First-principles data

amorphous Al2O3 with a surface OH density of 7.2 nm⁻², surface Al atom (bonded to 5 O, and to N of the adsorbate; 2.0 Å below the adsorbate-free surface's top heavy atom) beside intact adsorbed aniline, at a coverage of 0.90/nm²
functional: HSE06 ΔSCF on r²SCAN+rVV10 geometries
remark: one small patch, and a learned potential made the glass; the surface is metastable, as it has a lower form
Al 2p3/2 relative binding energy (substrate line set to zero): 0.57 eV